Simulation summary

Calculations on an O atom (bonded to H and O) of intact adsorbed H2O2 on clean (110) surface of In₀.₅Ga₀.₅As (θ = 0.69 nm⁻²) with PBEsol ΔSCF on r2SCAN+rVV10 geometries (remark: its lab check passed, but had no case like this; the alloy is an ordered stand-in; at best metastable, as a reacted form is lower; less sure, as electrons probably drifted into a level that the hole pulls down) yield a core-level O 1s binding energy (from the vacuum level of the adsorbate-free surface, calibrated to one measured line) of 537.51 eV.
Calculations on an O atom (in C5H7O2; bonded to C, and to 3 La of the surface) of reacted acetylacetone (enol) (split into C5H7O2 (on La) and H (on O)) on bare hexagonal La2O3(0001) (coverage 0.83 per nm²) with r2SCAN ΔSCF on r2SCAN+rVV10 geometries (remark: its lab check passed, but had no case like this; other products may be lower; a little less sure, as it converged slowly) yield a core-level O 1s binding energy (from the vacuum level of the adsorbate-free surface, calibrated to one measured line) of 536.15 eV.
Calculations on a surface O atom (bonded to 2 Hf, and to Si of the adsorbate; 0.3 Å above the adsorbate-free surface's top heavy atom) beside reacted SiCl4 (split into Cl3Si (on Hf and O) and Cl (on Hf)) on HfO₂(001) (monoclinic, clean surface) (θ = 0.95 nm⁻²) with HSE06 ΔSCF on r2SCAN+rVV10 geometries (remark: its lab check passed, but had no case like this; the surface is metastable, as it has a lower form; includes a rearrangement of the slab; other products may be lower) yield a core-level O 1s binding energy (from the vacuum level of the adsorbate-free surface, calibrated to one measured line) of 537.35 eV and a core-level O 1s binding-energy shift (relative to the substrate's own line) of 1.31 eV.
Calculations on an O atom (bonded to 2 Si of the surface; O-surface Si 1.62 to 1.64 Å) of reacted O3 (split into 2 × O (on Si) and O (on Ge and Si)) on (100)-oriented Si₀.₅Ge₀.₅ in the 2×1 dimer reconstruction with one chemisorbed Cl at every dimer atom (θ = 0.82 nm⁻²) with HSE06 ΔSCF on r2SCAN+rVV10 geometries (remark: one random arrangement of the alloy; other products may be lower) yield a core-level O 1s binding energy (from the vacuum level of the adsorbate-free surface, calibrated to one measured line) of 537.19 eV.
With r2SCAN ΔSCF on r2SCAN+rVV10 geometries, we obtain for an O atom (bonded to H and C, and to Ir of the surface) of intact adsorbed tBuOH on bare Ir(111) (coverage 0.98 per nm²) (remark: its lab check passed, but had no case like this) a core-level O 1s binding energy (from the Fermi level, calibrated to one measured line) of 532.39 eV.
With r2SCAN ΔSCF on r2SCAN+rVV10 geometries, we obtain for an O atom (in C5CrO5; bonded to C; 5.1 Å above the adsorbate-free surface's top heavy atom) of the adsorbed product of the step Cr(CO)6 → Cr(CO)5* + CO on β-Si₃N₄ (0001) with surface densities of 6.0 nm⁻² for NH₂ and 6.0 nm⁻² for NH (θ = 0.67 nm⁻²) (remark: its lab check passed, but had no case like this; the product may have lower forms) a core-level O 1s binding energy (from the vacuum level of the adsorbate-free surface, calibrated to one measured line) of 536.81 eV.
Calculations on a surface O atom (bonded to 2 Ga, and to Si of the adsorbate; 0.1 Å above the adsorbate-free surface's top heavy atom) beside reacted SiCl4 (split into Cl2Si (on O) and 2 × Cl (on Ga)) on pristine β-Ga₂O₃(010) (θ = 0.73 nm⁻²) with r2SCAN ΔSCF on r2SCAN+rVV10 geometries (remark: its lab check passed, but had no case like this; the surface is metastable, as it has a lower form; other products may be lower) yield a core-level O 1s binding energy (from the vacuum level of the adsorbate-free surface, calibrated to one measured line) of 537.96 eV, a core-level O 1s binding-energy shift (relative to the substrate's own line) of 1.62 eV, an initial-state part of the O 1s shift (relative to the substrate's own line) of 1.42 eV and a final-state (screening) part of the O 1s shift (relative to the substrate's own line) of 0.20 eV.
Calculations on a surface O atom (bonded to Ge, and to Zn of the adsorbate; level with the adsorbate-free surface's top heavy atom) beside the adsorbed product of the step O-H* + ZnEt2 → O-ZnEt* + C2H6 on Ge(100)-(2×1):H,OH with one of each on every dimer and all OH along the same edge of the row (θ = 0.78 nm⁻²) with r2SCAN ΔSCF on r2SCAN+rVV10 geometries (remark: its lab check passed, but had no case like this; the product may have lower forms) yield a core-level O 1s binding energy (from the vacuum level of the adsorbate-free surface, calibrated to one measured line) of 534.28 eV.
With HSE06 ΔSCF on r2SCAN+rVV10 geometries, we obtain for a surface O atom (bonded to H and Al, and to Zr of the adsorbate; donating an H bond to O; level with the adsorbate-free surface's top heavy atom; one of 3 alike) beside intact adsorbed ZrCl4 on AlN(0001) with three OH and one H₂O per four outermost Al atoms, one on each (θ = 1.00 nm⁻²) (remark: its lab check passed, but had no case like this; the slab has an unscreened polarization field; the surface is metastable, as it has a lower form; partly dissociated, with a bond stretched by over 18%; the slab's own field lowers the top's lines by roughly 0.55 eV against the substrate's; a bond of the surface opens) a core-level O 1s binding energy (from the vacuum level of the adsorbate-free surface, calibrated to one measured line) of 536.47 eV.
With r2SCAN ΔSCF, we obtain for an O atom (bonded to 1 Al at 1.84 Å and 2 Hf at 2.07 to 2.19 Å; bonded to the added Al; 2.2 Å into the monoclinic HfO2(010) from the electrode's outer plane) at Al on Ti's site (0.4 Å outside the electrode's outer plane) in a stack of monoclinic HfO2(010) between TiN(001) electrodes (remark: atoms' shifts narrowly missed their lab check; one small model of the interface; the stack has a lower, rebuilt form; the oxide's binding energies are probably too high) a core-level O 1s binding energy (from the Fermi level, calibrated to one measured line) of 530.72 eV.
With r2SCAN ΔSCF on r2SCAN+rVV10 geometries, we obtain for an O atom (bonded to H and O, and to Ga of the surface) of intact adsorbed H2O2 on clean (110) surface of GaAs (θ = 0.74 nm⁻²) (remark: its lab check passed, but had no case like this; at best metastable, as a reacted form is lower; less sure, as electrons probably drifted into a level that the hole pulls down) a core-level O 1s binding energy (from the vacuum level of the adsorbate-free surface, calibrated to one measured line) of 538.82 eV.
With HSE06 ΔSCF on r2SCAN+rVV10 geometries, we obtain for a surface O atom (bonded to H and Ti, and to Ti of the adsorbate; donating an H bond to O; 0.1 Å above the adsorbate-free surface's top heavy atom) beside the adsorbed product of the step O-TiI3* + H2O → O-TiI2(OH)* + HI (earlier: TiI4 binds at O-H and loses I as HI) on (001)-oriented anatase TiO₂ after surface hydroxylation (4.7 × 10¹⁴ terminal OH groups/cm²) (θ = 0.78 nm⁻²) (remark: its lab check passed, but had no case like this; the real surface's full reconstruction is left out; the product may have lower forms) a core-level O 1s binding energy (from the vacuum level of the adsorbate-free surface, calibrated to one measured line) of 536.54 eV and a core-level O 1s binding-energy shift (relative to the substrate's own line) of 0.79 eV.
Calculations on an O atom (in C5MoO5; bonded to C and Mo) of reacted Mo(CO)6 (split into C5MoO5 (on Ni) and CO (on Ni)) on adsorbate-free Ni(111) (θ = 1.20 nm⁻²) with RPBE ΔSCF on r2SCAN+rVV10 geometries (remark: its lab check passed, but had no case like this; other products may be lower) yield a core-level O 1s binding energy (from the Fermi level, calibrated to one measured line) of 531.05 eV.
Calculations on an O atom (bonded to 4 Cu of the surface) of adsorbed atomic O on adsorbate-free Cu(100) (θ = 0.99 nm⁻²) with r2SCAN ΔSCF on r2SCAN+rVV10 geometries yield a core-level O 1s binding energy (from the Fermi level, calibrated to one measured line) of 529.26 eV.
With LAK ΔSCF on r2SCAN geometries, we obtain for an O atom (bonded to 3 Al at 1.73 to 1.90 Å; bonded to the added Al; 2.8 Å into the amorphous Al2O3 from the electrode's outer plane) at Al on Mo's site (1.0 Å outside the electrode's outer plane) in a stack of a-Al₂O₃ between two Mo(110) contacts (6.2 extra O/nm²) (remark: atoms' shifts narrowly missed their lab check; one small model of the interface; the stack has a lower, rebuilt form; the oxide's binding energies are probably too high) a core-level O 1s binding energy (from the Fermi level, calibrated to one measured line) of 531.54 eV.
Calculations on an O atom (bonded to C and Al, and to Ta of the surface) of intact adsorbed AlMe2(OiPr) on bare cubic TaN(100), distorted (coverage 0.65 per nm²) with r2SCAN ΔSCF on r2SCAN+rVV10 geometries (remark: its lab check passed, but had no case like this; the thin slab distorts; the surface is metastable, as it has a lower form; the slab is probably too thin, so it may be 0.4 eV off) yield a core-level O 1s binding energy (from the Fermi level, calibrated to one measured line) of 532.76 eV.
With r2SCAN ΔSCF on r2SCAN+rVV10 geometries, we obtain for an O atom (bonded to H and C, and to Si of the surface) of intact adsorbed tBuOH on clean NiSi(010) (Pnma setting, b the shortest axis) (θ = 0.89 nm⁻²) (remark: its lab check passed, but had no case like this; the thin slab distorts; the surface is metastable, as it has a lower form) a core-level O 1s binding energy (from the Fermi level, calibrated to one measured line) of 533.67 eV.
With r2SCAN ΔSCF on r2SCAN+rVV10 geometries, we obtain for a surface O atom (bonded to 2 Al, and to Hf of the adsorbate; level with the adsorbate-free surface's top heavy atom; one of 2 alike) beside the adsorbed product of the step O-H* + O-Hf(OH)3* → (O)2Hf(OH)2* + H2O (earlier: HfCl4 binds at O-H and loses Cl as HCl, then H2O replaces the grafted group's Cl with OH, releasing HCl (three times)) on hydroxylated α-Al2O3(0001), with 15.3 bridging OH per nm² (coverage 0.73 per nm²) (remark: its lab check passed, but had no case like this; the product may have lower forms) a core-level O 1s binding energy (from the vacuum level of the adsorbate-free surface, calibrated to one measured line) of 534.08 eV, a core-level O 1s binding-energy shift (relative to the substrate's own line) of -0.16 eV, an initial-state part of the O 1s shift (relative to the substrate's own line) of -0.19 eV and a final-state (screening) part of the O 1s shift (relative to the substrate's own line) of 0.03 eV.
With r2SCAN ΔSCF on r2SCAN+rVV10 geometries, we obtain for an O atom (bonded to C and Ti) of intact adsorbed Ti(OiPr)4 on adsorbate-free Mo(110) (θ = 0.65 nm⁻²) (remark: its lab check passed, but had no case like this; the hole is probably overscreened in this small cell; a charge-transfer final state, so the main line may lie higher) a core-level O 1s binding energy (from the Fermi level, calibrated to one measured line) of 531.58 eV.
Calculations on an O atom (in C2H6ClO3Si; bonded to O and C; accepting an H bond from O) of the adsorbed product of the step O-SiMe2Cl* + O3 → O-SiMeCl(OOOMe)* (earlier: SiMe2Cl2 binds at O-H and loses Cl as HCl) on α-cristobalite SiO₂(101) with 4.9 Q³ silanols/nm² (θ = 0.61 nm⁻²) with PBEsol ΔSCF on r2SCAN+rVV10 geometries (remark: its lab check passed, but had no case like this; the product may have lower forms; less sure, as electrons probably drifted into a level that the hole pulls down) yield a core-level O 1s binding energy (from the vacuum level of the adsorbate-free surface, calibrated to one measured line) of 540.05 eV and a core-level O 1s binding-energy shift (relative to the substrate's own line) of 2.11 eV.
Calculations on a surface O atom (bonded to H and 2 Zn; 1.9 Å below the adsorbate-free surface's top heavy atom) beside reacted hexafluoroacetylacetone (enol) (split into C5HF6O2 (on Zn) and H (on O)) on fluorinated hexagonal (wurtzite) ZnO(101̄0) with a surface F density of 11.9 nm⁻² (θ = 0.75 nm⁻²) with PBEsol ΔSCF on r2SCAN+rVV10 geometries (remark: its lab check passed, but had no case like this; the surface is metastable, as it has a lower form; other products may be lower) yield a core-level O 1s binding energy (from the vacuum level of the adsorbate-free surface, calibrated to one measured line) of 538.65 eV and a core-level O 1s binding-energy shift (relative to the substrate's own line) of 1.46 eV.
Calculations on a surface O atom (bonded to 2 Zr, and to Hf of the adsorbate; 0.4 Å below the adsorbate-free surface's top heavy atom) beside the adsorbed product of the step O-H* + O-Hf(NMe2)3* → (O)2Hf(NMe2)2* + HNMe2 (earlier: Hf(NMe2)4 binds at O-H and loses NMe2 as HNMe2) on hydroxylated monoclinic ZrO₂(1̄11) surface (4.5 bridging OH/nm²) (θ = 0.75 nm⁻²) with r2SCAN ΔSCF on r2SCAN+rVV10 geometries (remark: its lab check passed, but had no case like this; the product may have lower forms) yield a core-level O 1s binding energy (from the vacuum level of the adsorbate-free surface, calibrated to one measured line) of 534.23 eV, a core-level O 1s binding-energy shift (relative to the substrate's own line) of -0.43 eV, an initial-state part of the O 1s shift (relative to the substrate's own line) of -0.52 eV and a final-state (screening) part of the O 1s shift (relative to the substrate's own line) of 0.09 eV.
Calculations on an O atom (bonded to C and Ti; one of 4 alike) of intact adsorbed Ti(OMe)4 on Si(100)-(2×1):H,OH with one of each on every dimer and all OH along the same edge of the row (θ = 0.85 nm⁻²) with HSE06 ΔSCF on r2SCAN+rVV10 geometries (remark: its lab check passed, but had no case like this; the surface is metastable, as it has a lower form; at best metastable, as a reacted form is lower) yield a core-level O 1s binding energy (from the vacuum level of the adsorbate-free surface, calibrated to one measured line) of 535.68 eV.
Calculations on an O atom (bonded to 4 Hf at 2.08 to 2.30 Å; 3.8 Å from the defect's centre; 4.1 Å into the monoclinic HfO2(010) from the electrode's outer plane) at interstitial N (1.2 Å outside the electrode's outer plane) in a stack of m-HfO₂(010) between Pt(111) electrodes with LAK ΔSCF on r2SCAN geometries (remark: atoms' shifts narrowly missed their lab check; one small model of the interface; the oxide's binding energies are probably too high) yield a core-level O 1s binding energy (from the Fermi level, calibrated to one measured line) of 530.35 eV.